According to DFT (PBEsol), tetragonal CuW5 [#123] (cell parameters taken from Nb5Cu) has a resistivity ρ at 300 K of 41.2 μΩ·cm.

At the PET-OMAD-S (machine-learned potential) level, triclinic GaNaGeSeS3 [#1] shows an enthalpy of formation of -0.67 eV/atom.

At the DFT-LDA level, hcp Ag [#194] ([11-20], [0001] shear strain component = +1.5%) shows a lowest ω_opt(Γ) (< 0 if imaginary) of 70.62 cm-1.

According to v2-sregTM, rutile VO2 ((110) plane strained biaxially by -0.75%) has an electronic density of states near the Fermi level (within about 0.2 eV) of 0.456 states/eV per atom, an electron spin polarization in an energy window around E_F of 99.80 % and a highest spin moment of any atom of 1.063 Bohr magnetons.

At the HSE06 hybrid DFT level, Ti3GaC [Cmcm] (-0.8% uniaxial strain along [001]) shows an electronic density of states near the Fermi level (within about 0.2 eV) of 0.456 states/eV per atom, an elastic strain energy of 0.916 meV per atom and an applied uniaxial stress (σ > 0 for tension) of -2.654 GPa.

At the DFT-LDA level, Ta3W3N4 [P4mm] (remark: doubtful: it includes the strain energy of another functional's geometry) shows an enthalpy of formation of -0.97 eV/atom.

At the DFT (PBEsol) level, monoclinic BiCaS2Cl [#12] shows a CBM effective mass of 0.36 m0.

At the WC level, tetragonal CdAuZr2 [#99] shows a calculated band gap of 0.00 eV.